* amorphous InGaZnO4 of low density (5.24 g/cm³), O atom (bonded to 1 In and 2 Ga; 2.72 Å from the defect) at an O vacancy holding one H (charge +1; as H on metal; the missing O was bonded to 2 Ga and 1 Zn; nearest metals Ga at 1.7 Å, Zn at 1.8 Å, Ga at 2.8 Å, Zn at 3.4 Å and Ga at 3.7 Å): r2SCAN (remark: not checked against measurements; a learned potential made the glass; the structure isn't a minimum in HSE06; includes a lasting rearrangement of the glass; without the cell's charged background, about 0.2 eV higher per unit of positive charge; with the core hole its sign may differ) initial-state O 1s binding-energy shift (relative to its element's mean in the defect-free film) 0.44 eV, initial-state O 1s binding-energy shift (relative to the same atom without the defect) 0.41 eV